First-principles data

Within DFT-r2SCAN, BCo3CuLu (space group P6/mmm) (remark: the magnetic order is undecided) is found to have a largest atomic magnetic moment of 1.00 μ_B, a volume magnetization μ0M of 0.39 T, an absolute value of the spin polarization at EF of 50 % and a ferromagnetic stabilization energy relative to the lowest competing magnetic order of 4 meV per magnetic atom.